DFT results

Q: What does HSE06 hybrid DFT give for O_i close to the Si(001)–Si₄O₅N₂ boundary (distance to interface 1 = 0.1 Å, in a-Si₄O₅N₂, CN(Si) = 2 at q = 0, CN(Si) = 2 at q = -2) (remark: one site in one model; its rebonding leaves an atom further out short of a bond; this method missed its lab check)?
A: The U_eff = E(q+1) + E(q−1) − 2E(q) at q = -1 is -3.25 eV.

Q: What does ωB97M-V/SMD//B3LYP-D4 give for NH₂O⁻-mediated Si–Ge bond scission in the SiGe model cluster SiH(GeH₃)(OH)-GeH₃ in water (with 3 extra explicit water molecules and 1 M etchant, via an associative route) (remark: this method missed its lab check)?
A: The electronic energy ΔE of the prereaction complex referenced to the free reactants is -83.8 kJ mol⁻¹, the ΔE_elec of TS1 (Si–O formation, H transfer) vs. separated reactants is -54.3 kJ mol⁻¹, the electronic energy of intermediate 1 (adduct) referenced to the infinitely separated reactants is -79.4 kJ mol⁻¹, the electronic energy change from the isolated reactants to transition state 2 (Si-Ge bond dissociation) is -72.0 kJ mol⁻¹, the ΔE_el(separated reactants → IM2, bond broken and new group on the central atom) is -91.9 kJ mol⁻¹ and the electronic energy of the third transition state (hydrogen transfer) with respect to the separated reactants is -63.5 kJ mol⁻¹.

Q: What does HISS give for near-interface Ga dangling bond (N3 backbonds) + SH, SiO₂ on polar GaN (0.6 Å from the SiO₂/Ga-face GaN(0001) interface (interface 1), on the GaN side) (remark: one site in one model; a metastable level in HSE06; a lower structure may be missing; the passivant also bonds to other atoms; a nearby site is lower; a lower state of another sort isn't counted; its depth differs with its charge; the same calculation in HSE06 missed its lab check)?
A: The ε(+2/+1) − E_VBM, GaN is 1.43 eV and the ε(+1/0) − E_VBM, GaN is 0.45 eV.

Task: estimate the r2SCAN meta-GGA result for CoAl in Pm-3m (under (123)[11-1] shear, all other stress components relaxed) (remark: run without spin, though a magnetic state lies lower at the highest stress).
Answer: normal strain ε_n across the shear plane at γ = 1.4% -0.1 %, normal strain ε_n across the shear plane at γ = 3.5% -0.1 %, normal strain ε_n across the shear plane at γ = 7% 0.0 %, normal strain ε_n across the shear plane at γ = 10.5% 0.3 %, normal strain ε_n across the shear plane at γ = 14% 0.8 % and normal strain ε_n across the shear plane at γ = 17.5% 1.5 %

Task: estimate the r2SCAN molecular dynamics result for the In knock-on in InP in F-43m (E_PKA = 10.9 eV, single run, coordination 4 P, 144-atom box, 0 K, recoil angle ≈3° to [-1-1-1] and 68° to a PKA-to-neighbor bond vector, impact parameter b = 2.2 Å for P 4.4 Å ahead) (remark: may be off, as a trajectory didn't conserve energy well).
Answer: excess potential energy over the defect-free crystal at t = 7.84 fs 0.34 eV, excess potential energy over the defect-free crystal at t = 10.51 fs 0.54 eV, excess potential energy over the defect-free crystal at t = 15.94 fs 0.97 eV, excess potential energy over the defect-free crystal at t = 24.31 fs 1.61 eV, excess potential energy over the defect-free crystal at t = 33.02 fs 2.32 eV and excess potential energy over the defect-free crystal at t = 51.96 fs 4.20 eV

Q: What does DFT-LDA give for perovskite SrZrO₃ with 1 In substituting for Zr and 1 H interstitial per 8 formula units (stress-free P1 cell, most stable ordering found, pseudocubic frame with a ≤ b ≤ c, single-domain state at 0 K, strain held fixed) (remark: the same calculation in r2SCAN+rVV10 missed its lab check)?
A: The minimum principal static relative permittivity is 25.2, the middle principal value of the diagonalised static permittivity tensor is 27.9 and the largest principal component of the total (electronic + ionic) static dielectric tensor is 35.1.

Task: estimate the r2SCAN on HSE06 geometries result for La on Al's site next to interstitial O in alpha-Al2O3 in R-3c (charge +2, spin 1, about C1 symmetry, nucleus: Al with 5 O at 1.78 to 2.02 Å, 2.26 Å from the atom with the most spin) (remark: the isotropic part lacks core polarization).
Answer: ²⁷Al Fermi contact coupling A_iso -8.14 MHz and ²⁷Al anisotropic hyperfine constant b (A∥ = a + 2b) 0.26 MHz

Q: What does rev-vdW-DF2//r2SCAN+rVV10 give for the etch step (*Si)(*SiH)Si(OH)2 + HF(g) → (*SiH)SiF(OH)2 + *SiH (HF breaking the Si-Si back bond; once the site has reacted with 1 H2O) on Si(110), with one H on each top Si atom (1.25 nm² cell) (remark: r2SCAN+rVV10 missed its lab check on barriers)?
A: The energy barrier from the adsorbed reactants to the transition state is 1.51 eV, the relative TS energy (separated reactants = 0) is 0.97 eV and the ΔE‡_rev is 2.86 eV.